First-principles data

According to DFT-r2SCAN, an O vacancy in a sandwich of amorphous Al₂O₃ between TiN(001) electrodes (interface 2, a-Al₂O₃ side, 3.5 Å from the electrode's surface plane, site bonded to 3 Al, 8.6×10¹³ /cm²) (remark: one site in one model) has a shortest distance between Al atoms across the vacancy of 2.59 Å. According to DFT-HSE06, a V_O in an a-Al₂O₃ stack with W(110) electrodes on both sides and 6.2 excess O/nm² (interface 1, a-Al₂O₃ side, 3.8 Å from the electrode's surface plane, site bonded to 3 Al, 8.8×10¹³ /cm²) (remark: one site in one model; only metastable here) has a shortest distance between Al atoms across the vacancy of 3.12 Å.